Simulation summary

Calculations on a C atom (in C3H10N, which has no bond to the surface; bonded to 2 H, N and C) of reacted HNEtMe (turned into C3H10N (with H from the slab, with no bond to the surface)) on α-quartz SiO$_2$(0001) with a geminal silanol density of 9.7 nm⁻² (0.70 nm⁻² coverage) with HSE06 ΔSCF on r2SCAN+rVV10 geometries (remark: not checked against measurements; other products may be lower) yield a core-level C 1s binding-energy shift (relative to C bonded to 2 H, N and C in gaseous HNEtMe) of 1.23 eV.